Simulation summary

[LDA+SOC] HfPtS4 (P3m1), keeping the HfSnS4 lattice: conduction-band effective mass = 0.62 mₑ
[PBEsol] HfV2Si3 (Cmmm), keeping the HfTi2Si3 lattice: calculated bandgap energy = 0.00 eV
[MACE-MPA-0 (machine-learned potential)] In3GaP2As2 (Cm), (010)-plane biaxial strain: -1.6%: cell volume per atom = 26.1 A^3/atom
[r2SCAN] PbSn4Se5 (I4/mmm): lattice parameter along the a axis = 4.278 Å, length of lattice vector c = 30.26 Å, mass per unit volume = 6.457 g/cm^3, mean nearest-neighbour distance = 2.985 Å
[optB88-vdW] AuGaTe2 (P-3m1), keeping the AuAlTe2 lattice: DOS within ~0.2 eV of E_F = 0.495 states/eV per atom, ⟨v_F⟩ = 6.744 10⁵ m/s
[PBE0] BeZn2SSe2 (P3m1): calculated bandgap energy = 3.73 eV
[PBE] Al3P2As (Pmm2), +1.2% shear strain between [001] and [100]: calculated direct band gap = 1.438 eV
[MACE-MPA-0 (machine-learned potential)] Ir2Ni2SiGe (P3m1), pressure: 2.5 GPa: cell volume per atom = 12.7 A^3/atom
[r2SCAN] PdAuPb4 (I422), (001)-plane biaxial strain: +1.2%: out-of-plane strain normal to (001) = -1.442 %
[r²SCAN+D3(BJ)] CuSnO2 (P4mm), pressure: 2 GPa: DOS within ~0.2 eV of E_F = 0.383 states/eV per atom, ⟨v_F⟩ = 3.897 10⁵ m/s
[PBEsol] Sr2HfTiO6 (I4/m) (remark: doubtful): orientationally averaged effective hole mass (harmonic average) = 2.024 mₑ
[revPBE+D3(BJ)] CsBaSb4 (Pm), +1% biaxial strain in the (100) plane: DOS within ~0.2 eV of E_F = 0.292 states/eV per atom, strain energy E_s = 0.856 meV/atom, mean biaxial stress (tension positive) = 0.326 GPa